Calculated properties

## YSbTe4 (space group P-6m2), on the lattice of BiSbTe4
LDA results
average DOS within approximately ±0.2 eV of the Fermi level: 0.766 states/eV per atom

## hexagonal HfTiN₂ (space group #187)
PET-OMat-S (machine-learned potential) results
E_f: -1.43 eV per atom

## Sn₃PbS₂Se₂, sheet
PBE results
remark: doubtful
ionization potential (IP): 4.29 eV

## trigonal Sn₂GeSi (space group #156), +1.5% equibiaxial strain in (0001), other strain components zero
HSE06 results
calculated E_gap: 0.00 eV

## cubic Zr₃Sc (space group #221), keeping the CeZr₃ lattice
MACE-MPA-0 (machine-learned potential) results
v_L (polycrystal): 4.288 km/s
polycrystalline transverse sound velocity: 2.366 km/s
Debye temperature derived from elastic moduli: 270.4 K

## rock-salt indium mononitride (space group #225)
PET-OMAD-S (machine-learned potential) results
Voigt–Reuss–Hill shear modulus: 99.70 GPa
VRH Young's modulus: 250.7 GPa
elastic constant C11: 270.5 GPa
elastic constant C12: 122.7 GPa
elastic constant C44: 121.8 GPa
Poisson's ratio from the Hill-averaged bulk and shear moduli: 0.257

## rhombohedral ScGaO₃ (space group #155), (0001) biaxial strain, ε = -2.4%
LDA results
calculated E_gap: 3.81 eV

## cubic Ru₂NiAl (space group #225), 8 GPa
SevenNet-l3i5 (machine-learned potential) results
mean atomic volume: 12.6 A^3/atom

## rhombohedral InGaO₃ (space group #148), (0001) biaxial strain, ε = +2%
PBE+D3(BJ) results
remark: without LO-TO splitting
highest optical phonon frequency at Γ: 602 cm-1

## tetragonal LaYAl₂O₆ (space group #123)
PW91 results
mean atomic volume: 10.6 A^3/atom

## SrAl2HfO6 (space group R32), on the lattice of BaAl2HfO6
LDA results
remark: doubtful
hole effective mass m_h* harmonically averaged over directions: 1.932 mₑ

## orthorhombic PrMnCo (space group #46), (001) biaxial strain, ε = -1.2%
PBE results
mean atomic volume: 15.7 A^3/atom